| Formula | Symmetry | Case | Method | Remark | Result |
|---|---|---|---|---|---|
| Sr2CdO3 | Imm2, No. 44 | - | HSE06 | - | calculated max. energy gap near EF 2.905 eV; calculated gap between the highest occupied and lowest unoccupied levels 2.905 eV |
| Sn2SeSC2N2F2 | Pmn2_1, No. 31 | - | rev-vdW-DF2 | - | ΔE_mix vs. Pnma SnSCNF and Pnma SnSeCNF 0.342 meV per atom |
| Hf4Nb3C7 | C2/m, No. 12 | - | LDA+SOC | - | D(E) averaged from about 0.4 eV below to about 0.4 eV above EF 0.288 states/eV per atom |
| Nb5Ga2Sb | I4/mcm, No. 140 | neutral antisite Nb on the Sb sublattice, 32-atom cell, from the pure elements | PBEsol | - | defect formation enthalpy ΔHf 2.7 eV |
| Mn2TiSe4 | Cm, No. 8 | (010) surface, 7.0 Å film | HISS | - | calculated band gap 1.8 eV |
| LaIrGe2Si | I4mm | (100) surface, 4.4 Å film | HSE06 | - | D(E) averaged from about 0.2 eV below to about 0.2 eV above EF 0.547 states/eV per atom |
| AuCu2Zn | Pmm2 | - | rVV10 | - | calculated band gap 0.0 eV |
| MgLaAu4Zn2 | R-3m, No. 166 | (10-10) surface, 3.9 Å film | PBEsol | - | D(E) averaged from about 0.2 eV below to about 0.2 eV above EF 0.518 states/eV per atom |
| La4Sb3O4 | C2 | - | PBEsol | - | lattice parameter a 4.079 Å; lattice constant b 14.51 Å; lattice parameter c 8.471 Å |
| CoNi4 | I4/m, No. 87 | (001) surface, 3.5 Å film | BLYP | - | D(E) averaged from about 0.2 eV below to about 0.2 eV above EF 1.527 states/eV per atom; spin polarization near EF -71.57 %; maximum atom-resolved spin moment 1.878 Bohr magnetons |
| thortveitite-type indium disilicate | - | substitutional Hg on the In site, 1 in 6 | PBEsol | - | substitution energy 4.8 eV |
| CrZn3Ir5 | Imm2, No. 44 | - | LDA | doubtful: it includes the strain energy of another functional's geometry | ΔE_mix vs. I4/mmm CrIr8 and I4/mmm CrZn8 -46.36 meV per atom |
| TaW3Mo2N6 | P3m1 | neutral N vacancy (site 6 of 6), 48-atom cell | r2SCAN | - | D(E) averaged from about 0.4 eV below to about 0.4 eV above EF 0.589 states/eV per atom |
| Ba8Ca | I4/mmm, No. 139 | (001) surface, 9.4 Å film | r2SCAN | - | mean nearest-neighbour distance 4.302 Å; film thickness t from the outermost nuclear positions 6.737 Å; shortest interatomic distance 4.219 Å |
| FeIrRhPd | P4mm, No. 99 | neutral Fe vacancy defect, 32-atom cell | r2SCAN | - | D(E) averaged from about 0.4 eV below to about 0.4 eV above EF 0.977 states/eV per atom; spin polarization near EF 1.72 %; net spin magnetisation per cell 3.821 Bohr magnetons; maximum atom-resolved spin moment 3.272 Bohr magnetons |
| Pt5S2Se6Te2 | Cm | neutral Pt vacancy (next to 2 S, 3 Se and 1 Te), 30-atom cell | HSE06+D3(BJ) | - | D(E) averaged from about 0.4 eV below to about 0.4 eV above EF 0.215 states/eV per atom |
| MgPb3TeS2Se | P1 | - | PBEsol | - | ΔEf -0.6 eV/atom |
| CaMo2Ge2C | P4/mmm | neutral Ca-on-Mo antisite, 24-atom cell, from the pure elements | PBEsol | - | defect formation enthalpy ΔHf 1.9 eV |
| AlN | Fm-3m | Zn substituting for Al, 1 in 16 | LDA | doubtful | net spin magnetisation per cell 0.220 Bohr magnetons; maximum atom-resolved spin moment 0.015 Bohr magnetons |
| Co2PdSi2 | P4/mbm | - | PBEsol | - | cell volume per atom 11 Å^3/atom |
| Sn2Ge4Te7 | R-3m, No. 166 | substitutional Si on the Ge site (site 2 of 2), 1 in 16 | r2SCAN | - | D(E) averaged from about 0.4 eV below to about 0.4 eV above EF 0.404 states/eV per atom |
| Hf2N2O | C2/m, No. 12 | (100) surface, 17.7 Å film | PBEsol | - | surface energy σ 1.8 J/m2 |
| ordered HgS0.25Se0.75 | Pmm2, No. 25 | neutral antisite Se on the S sublattice, 32-atom cell, from the pure elements | r2SCAN | - | defect formation enthalpy ΔHf -0.1 eV |
| fergusonite YNbO4 | C2/c | Ag substituting for Nb, 1 in 4 | r2SCAN | - | substitution energy 13.4 eV |
| MoPd12Sn3 | P4/mmm, No. 123 | substitutional Pb on the Sn site (site 1 of 2), 1 in 6 | r2SCAN | - | D(E) averaged from about 0.4 eV below to about 0.4 eV above EF 0.420 states/eV per atom; spin polarization near EF 29.41 %; net spin magnetisation per cell 2.516 Bohr magnetons; maximum atom-resolved spin moment 1.159 Bohr magnetons |
| Co4Ni3 | P6_3/m, No. 176 | (0001) surface, 4.0 Å film | PBEsol | - | surface energy σ 2.4 J/m2 |
| Fe4CoAl5 | P4/mmm, No. 123 | neutral interstitial O, 40-atom cell | r2SCAN+rVV10 | doubtful | D(E) averaged from about 0.4 eV below to about 0.4 eV above EF 0.504 states/eV per atom; spin polarization near EF -50.88 %; net spin magnetisation per cell 16.1 Bohr magnetons; maximum atom-resolved spin moment 2.210 Bohr magnetons |
| Fe2TlSe2 | I4/mmm, No. 139 | substitutional Co on the Fe site, 1 in 10 | PBEsol | - | D(E) averaged from about 0.4 eV below to about 0.4 eV above EF 0.706 states/eV per atom; spin polarization near EF 0.24 %; net spin magnetisation per cell 26.51 Bohr magnetons; maximum atom-resolved spin moment 2.593 Bohr magnetons |
| TiWCo4 | P-6m2, No. 187 | - | PBEsol | - | lattice parameter a 4.639 Å; lattice parameter c 7.525 Å |
| Y4SiAs2Se | I-4m2, No. 119 | substitutional P on the As site (site 2 of 2), 1 in 8 | r2SCAN | - | lattice parameter a 5.808 Å; lattice parameter c 11.63 Å; doped-site bond distance d_avg, averaged over the 6 nearest neighbours 2.860 Å; volumetric strain based on volume per atom -0.454 % |
| silver aluminium telluride | I-42d, No. 122 | - | r2SCAN | - | ΔEf -0.4 eV/atom |
| Mg5Ag6Al | C2/m, No. 12 | neutral antisite Mg on the Ag sublattice (next to 6 Ag, 2 Al and 6 Mg), 24-atom cell, from the pure elements | r2SCAN | - | defect formation enthalpy ΔHf 0.4 eV |